* CsUAuSe3 in Cmcm, (110) surface, 8.0 Å film: DFT-PBEsol vacuum work function 3.89 eV
* NpSe3 in P21/m, sheet, 2 layers: rVV10 vacuum work function 5.42 eV